Calculated properties

formula, functional, remark, effective work function [eV]
crystalline Mo3Hf on amorphous HfSiO4 with 4.5 O/nm² between them, r²SCAN, a learned potential made the glass; this method failed its lab check, 4.265